{"formula": "Ge3C", "sg": "P3m1", "xc": "PET-OMAD-S (machine-learned potential)", "remark": "without LO-TO splitting", "highest zone-center phonon [cm-1]": 649}